First-principles data

At the DFT (r2SCAN) level, Mg2HfTiN4 (space group Cm, No. 8) shows a crystal density of 6.52 g/cm^3 and a cohesive energy of 5.79 eV per atom.